DFT results

| Crystal | Symmetry | Method | Elastic constant C44 [GPa] | Elastic constant C55 [GPa] | Elastic constant C66 [GPa] | Elastic constant C15 [GPa] | Elastic constant C25 [GPa] | Elastic constant C35 [GPa] |
|---|---|---|---|---|---|---|---|---|
| NbOBr2 | C2 | r²SCAN+rVV10 and r²SCAN | 23.5 | 18.3 | 12.7 | -3.9 | -0.8 | -15.6 |